DFT results

r2SCAN+rVV10 predicts that an AlInSSe2 monolayer of the α-In2Se3 structure type, stacked Se-Al-S-In-Se upward from the bottom (relative to the fourfold-metal-below polar form and on its lattice, a polar AbBaC stacking) (remark: not checked against measurements) has an energy relative to the polar form of 2.15 meV per 5-atom cell.
r2SCAN+rVV10 gives an α-In2Se3-type monolayer of GaInS3 (S-Ga-S-In-S from the bottom) (the polar form is the one with its fourfold metal below, lowest form kept from a search in a 1×1 cell, on the polar form's lattice, space group P3m1) (remark: not checked against measurements; only roughly relaxed, and may have returned to the polar or another known form) an energy relative to the polar form of 3.00 meV per 5-atom cell, a magnitude of the electrostatic potential step across it of 1.72 V and a thickness between its outer atomic planes of 6.09 Å.